With WC, we obtain for Mg₂RhAu(110) surface (P4/mmm) (13.7 Å thick) a density of states within about 0.2 eV of the Fermi level of 0.341 states/eV per atom.
With DFT-LDA, we obtain for a neutral lithium interstitial defect (Liᵢ) in ordered Ge₀.₂₅Si₀.₇₅ (P31m) (72-atom supercell, Si-rich conditions) (remark: doubtful: it includes the strain energy of another functional's geometry) a formation energy of -0.07 eV.
With HSE06 hybrid DFT, we obtain for the (11-20) surface of SrMg2P2 (P-3m1) (6.4 Å film) a mean distance to the nearest neighbour of 2.639 Å, a distance between the film's outermost nuclei of 4.358 Å and a shortest distance between two atoms of 2.515 Å.
Calculations on the (010) surface of HfZr3N2 (Amm2) (3.8 Å film) with HSEsol yield a density of states within about 0.2 eV of the Fermi level of 0.650 states/eV per atom.